Calculated properties

With PBEsol on HSE06 geometries, we obtain for Ru on Hf's site in monoclinic HfO2 in P21/c (charge -1, spin 1/2, about C1 symmetry, nucleus: Ru with 6 O at 1.99 to 2.23 Å, part of the defect and with the most spin) (remark: not checked against measurements; the sign means little, as η is near 1) a ¹⁰¹Ru quadrupole coupling constant CQ of 131 MHz.

Calculations on clean NiAl(110) with adsorbed C₂H₂ (coverage 1.08 × 10¹⁴ cm⁻², molecular state) with RPBE (remark: the same calculation in r2SCAN+rVV10 missed its lab check) yield an E_ads (negative for stable adsorption) of -1.55 eV.